DFT results

## GaAl4As2P3 (space group P1)
PBE+D3(BJ) results
remark: doubtful: it includes the strain energy of another functional's geometry
enthalpy of mixing ΔH_mix from the I-4 end members GaAl4As5 and GaAl4P5: 5.404 meV atom⁻¹